Calculated properties

When Cu2Ge in P4/nmm is calculated with DFT-HSE06, the DOS within ~0.4 eV of EF is 0.256 states/eV per atom.
We ran DFT-PBEsol on a neutral missing carbon atom (site 2 of 5) in trigonal TiMo₂Si₂C₅ in P3m1, No. 156 (40-atom supercell) and found that its DOS within ~0.4 eV of EF is 0.486 states/eV per atom.
When a substitutional zinc impurity at the copper site (site 1 of 4) in monoclinic Cu₉Sn₂Sb in C2/m, No. 12 (1 out of 36) is calculated with DFT-PBEsol, the DOS within ~0.4 eV of EF is 0.294 states/eV per atom.
When a substitutional nickel impurity at the silicon site in orthorhombic dicobalt silicide (1 out of 8) is calculated with DFT (LDA), the DOS within ~0.4 eV of EF is 1.163 states/eV per atom, the spin polarisation near the Fermi level is -19.43 %, the total magnetization of the cell is 8.226 μ_B and the largest on-site spin moment is 0.830 μ_B.
We ran DFT-r2SCAN on a neutral fluorine interstitial in monoclinic CsPd₂F₅ in C2/m, No. 12 (32-atom supercell) (remark: doubtful: the cells may differ in a second way, such as a distortion that only some of them made, so their differences needn't come from the stated change) and found that its DOS within ~0.4 eV of EF is 0.431 states/eV per atom.
When monoclinic Y₃Se in C2/m, No. 12 is calculated with DFT-PBEsol, the DOS within ~0.4 eV of EF is 1.200 states/eV per atom.
When a substitutional vanadium impurity at the molybdenum site (next to 4 Mo and 4 Nb) in rhombohedral Nb₂WMo₄ in R3m, No. 160 (1 out of 16) is calculated with DFT-HSE06, the DOS within ~0.4 eV of EF is 0.432 states/eV per atom.
When tetragonal CuHf₂Bi₃ in P4̄m2, No. 115 is calculated with optB88-vdW, the DOS within ~0.4 eV of EF is 0.570 states/eV per atom.
When a substitutional gallium impurity at the zinc site in cubic HfIr₂Zn in Fm3̄m, No. 225 (1 out of 8) is calculated with DFT-r2SCAN (remark: doubtful), the DOS within ~0.4 eV of EF is 0.391 states/eV per atom.
When a substitutional carbon impurity at the nitrogen site (site 2 of 4) in triclinic Hf₃Zr₅N₈ in P1̄, No. 2 (1 out of 16) is calculated with DFT-PBEsol, the DOS within ~0.4 eV of EF is 0.298 states/eV per atom.
When a substitutional silicon impurity at the gallium site (next to 8 Ga and 4 Hf) in monoclinic Mg₂HfGa₅ in C2/m, No. 12 (1 out of 20) is calculated with r2SCAN+SOC (remark: doubtful), the DOS within ~0.4 eV of EF is 0.331 states/eV per atom.
When a neutral missing germanium atom in tetragonal WMoGeSi₃ in P4/mmm, No. 123 (48-atom supercell) is calculated with HISS, the DOS within ~0.4 eV of EF is 0.210 states/eV per atom.
When a neutral O vacancy in Ti3PtO in I4/mcm (40-atom cell) is calculated with DFT-r2SCAN, the DOS within ~0.4 eV of EF is 0.922 states/eV per atom.
In the lab, WN (phase not stated) shows a Young's modulus of 390 GPa (single crystal). When hexagonal tungsten mononitride in P6̄m2, No. 187 is calculated with DFT-PBEsol, the DOS within ~0.4 eV of EF is 0.503 states/eV per atom, the Hill shear modulus is 174.2 GPa, the Hill Young's modulus EH is 457.2 GPa, the elastic stiffness constant C11 is 681.0 GPa, the elastic stiffness constant C12 is 207.3 GPa and the elastic stiffness constant C13 is 289.4 GPa.
When a neutral Fe vacancy in quadruple perovskite SrFe4Cu3O12 in Im-3 (40-atom cell) is calculated with DFT-PBEsol, the DOS within ~0.4 eV of EF is 0.438 states/eV per atom, the spin polarisation near the Fermi level is -16.32 %, the total magnetization of the cell is 15.37 μ_B and the largest on-site spin moment is 1.845 μ_B.
When a substitutional titanium impurity at the calcium site in orthorhombic Ca₂IrPt₃Si₄ in C222, No. 21 (1 out of 6) is calculated with DFT-r2SCAN, the DOS within ~0.4 eV of EF is 0.368 states/eV per atom.